Computed values

crystal  case  functional  normal kinetic energy of the Mg atom at 5.77 fs [eV]  normal kinetic energy of the Mg atom at 11.7 fs [eV]  normal kinetic energy of the Mg atom at 16.88 fs [eV]  normal kinetic energy of the Mg atom at 23.71 fs [eV]  normal kinetic energy of the Mg atom at 31.72 fs [eV]  normal kinetic energy of the Mg atom at 39.74 fs [eV]
MgO(100) with each replaced O exchanged for 2 Cl, 2.8 per nm², starting from the bare surface  recoil ejection of Mg from the surface, kick along the outward normal to the Mg atom, which has 1 Mg-O and 3 Mg-Cl bonds to the surface and lies 0.40 Å below the highest atom, 1.41 nm² cell at 0 K, one trajectory after a recoil of 11.14 eV  r²SCAN molecular dynamics  10.75  9.93  8.72  6.65  4.48  3.27